First-principles data

We ran PET-OMat-S (machine-learned potential) on RhTa<sub>8</sub> (I4/mmm, tetragonal) and found that its volume is 18 Å³ per atom. When a (0 1 0) slab of TaCuRb<sub>2</sub>Se<sub>4</sub> (Fddd, orthorhombic) (17.3 Å thick film) is calculated with r2SCAN, the surface energy is 0.3 J/m². When ordered Hf<sub>0.75</sub>Ti<sub>0.25</sub>WAs<sub>2</sub> (Cm, monoclinic) is calculated with PET-OMAD-S (machine-learned potential), the transverse speed of sound in a polycrystal is 2.668 km/s and the elastic Debye temperature is 341.3 K. When a neutral Sn vacancy defect (Vac<sub>Sn</sub>) in ordered CdSnP<sub>0.5</sub>Sb<sub>1.5</sub> (C2, monoclinic) (relative to the pure elements, supercell of 32 atoms) is calculated with PBEsol, the formation energy is 1.1 eV. We ran r2SCAN on a neutral Sb-on-Pd antisite (Sb<sub>Pd</sub>) (site 2 of 2) in InPd<sub>6</sub>Sb (P-6m2, hexagonal) (24-atom supercell) and found that its mean outward shift of the defect site's first shell of neighbours is 0.035 Å and its largest shift of a host atom is 0.304 Å. We ran r2SCAN on a (0 1 0) slab of Ga<sub>2</sub>Zn<sub>3</sub>Ag<sub>3</sub> (C2/m, monoclinic) (8.5 Å thick film) and found that its surface energy is 0.9 J/m². When NbMgCa<sub>4</sub>O<sub>6</sub> (C2/m, monoclinic) is calculated with optB86b-vdW (remark: doubtful: it includes the strain energy of another functional's geometry), the energy of mixing from Mg5NbO6 and Ca5NbO6 in the C2/m structure is 25.80 meV/atom. When a (11-20) slab of TlBaAs (P3m1, trigonal) (9.2 Å thick film) is calculated with LDA, the electron affinity is 3.1 eV.